DFT results

DFT (r2SCAN) run on Ru₃Sc₃SiSb₂ in P6̄2m, no. 189 finished: 3d orbital population per Sc atom (occupied states) = 1.9, occupied Sc 3d band center relative to the Fermi level = -2.46 eV, 4d orbital population per Ru atom (occupied states) = 7.5, occupied Ru 4d band center relative to the Fermi level = -2.36 eV, 3p orbital population per Si atom (occupied states) = 2.8, occupied Si 3p band center relative to the Fermi level = -3.99 eV
DFT (r2SCAN) run on SnZrSc₃ in P2₁/m, no. 11 finished: 5p orbital population per Sn atom (occupied states) = 3.3, occupied Sn 5p band center relative to the Fermi level = -2.72 eV
DFT (r2SCAN) run on Ir₄Rh₄Fe in I4/mmm, no. 139 finished: 3d orbital population per Fe atom (occupied states) = 6.5, occupied Fe 3d band center relative to the Fermi level = -3.56 eV, 4d orbital population per Rh atom (occupied states) = 8.2, occupied Rh 4d band center relative to the Fermi level = -3.16 eV, 5d orbital population per Ir atom (occupied states) = 7.8, occupied Ir 5d band center relative to the Fermi level = -3.80 eV
r2SCAN+U run on Ni₃FeSn₂P₆O₂₄ in R3, no. 146 finished: 3d orbital population per Ni atom (occupied states) = 8.1, occupied Ni 3d band center relative to the Fermi level = -2.54 eV, 3d orbital population per Fe atom (occupied states) = 5.6, occupied Fe 3d band center relative to the Fermi level = -5.99 eV, 5s orbital population per Sn atom (occupied states) = 0.7, occupied Sn 5s band center relative to the Fermi level = -8.44 eV
DFT (r2SCAN) run on BeLiKH₄ in P2₁/m, no. 11 finished: 3p orbital population per K atom (occupied states) = 6.0, normalized first moment of the occupied K 3p projected density of states about the VBM = -12.23 eV, 1s orbital population per H atom (occupied states) = 1.2, normalized first moment of the occupied H 1s projected density of states about the VBM = -1.45 eV
r2SCAN+rVV10 run on C11H11FO2 in P21 finished: 2p orbital population per C atom (occupied states) = 2.8, normalized first moment of the occupied C 2p projected density of states about the VBM = -5.14 eV, 1s orbital population per H atom (occupied states) = 0.7, normalized first moment of the occupied H 1s projected density of states about the VBM = -5.82 eV, 2p orbital population per O atom (occupied states) = 4.4, normalized first moment of the occupied O 2p projected density of states about the VBM = -4.15 eV
DFT (r2SCAN) run on V₂Hf₂GeSi in P4mm, no. 99 finished: 4p orbital population per Ge atom (occupied states) = 3.2, occupied Ge 4p band center relative to the Fermi level = -3.28 eV, 3p orbital population per Si atom (occupied states) = 3.1, occupied Si 3p band center relative to the Fermi level = -3.23 eV
DFT (r2SCAN) run on Al₂Fe₂Mn₂CrW in P4̄m2, no. 115 finished: 5d orbital population per W atom (occupied states) = 5.2, occupied W 5d band center relative to the Fermi level = -2.84 eV, 3d orbital population per Cr atom (occupied states) = 5.0, occupied Cr 3d band center relative to the Fermi level = -2.75 eV, 3d orbital population per Mn atom (occupied states) = 5.7, occupied Mn 3d band center relative to the Fermi level = -2.92 eV
DFT (r2SCAN) run on RuTaO4 in I41md finished: 4d orbital population per Ru atom (occupied states) = 6.2, occupied Ru 4d band center relative to the Fermi level = -2.80 eV, 5d orbital population per Ta atom (occupied states) = 2.4, occupied Ta 5d band center relative to the Fermi level = -5.85 eV, 2p orbital population per O atom (occupied states) = 4.9, occupied O 2p band center relative to the Fermi level = -5.03 eV
DFT (r2SCAN) run on Al₂AuPt in P4mm, no. 99 finished: 5d orbital population per Pt atom (occupied states) = 9.1, occupied Pt 5d band center relative to the Fermi level = -3.66 eV, 5d orbital population per Au atom (occupied states) = 9.6, occupied Au 5d band center relative to the Fermi level = -5.65 eV, 3p orbital population per Al atom (occupied states) = 2.2, occupied Al 3p band center relative to the Fermi level = -4.41 eV
DFT (r2SCAN) run on AlV₃ in P4/mmm, no. 123 finished: 3d orbital population per V atom (occupied states) = 3.9, occupied V 3d band center relative to the Fermi level = -1.58 eV, 3p orbital population per Al atom (occupied states) = 2.6, occupied Al 3p band center relative to the Fermi level = -2.77 eV
DFT (r2SCAN) run on Al₃Ag₅Ba₂ in Ibam, no. 72 finished: 5p orbital population per Ba atom (occupied states) = 6.0, occupied Ba 5p band center relative to the Fermi level = -13.74 eV, 4d orbital population per Ag atom (occupied states) = 9.8, occupied Ag 4d band center relative to the Fermi level = -5.18 eV, 3p orbital population per Al atom (occupied states) = 2.7, occupied Al 3p band center relative to the Fermi level = -2.28 eV